Simulation summary

We ran ωB97X-D3(BJ) on gaseous Mo(NtBu)F2⁻ (doublet, anion of: (tert-butylimido)difluoromolybdenum) and found that its Hirshfeld charge on the Mo atom is 0.23 e, its Hirshfeld charge on the tert-butylimido ligand is -0.47 e, its Hirshfeld charge on each F atom is -0.38 e, its Hirshfeld spin population on the Mo atom is 0.95, its Hirshfeld spin population on the tert-butylimido ligand is -0.04 and its Hirshfeld spin population on each F atom is 0.05.
We ran ωB97X-D3(BJ) on gaseous MoOS2⁺ (doublet, rearranged, cation of: oxodisulfidomolybdenum) and found that its Hirshfeld charge on the Mo atom is 0.98 e, its Hirshfeld charge on the O atom is -0.22 e, its Hirshfeld charge on each S atom is 0.12 e, its Hirshfeld spin population on the Mo atom is 1.54, its Hirshfeld spin population on the O atom is 0.00 and its Hirshfeld spin population on each S atom is -0.27.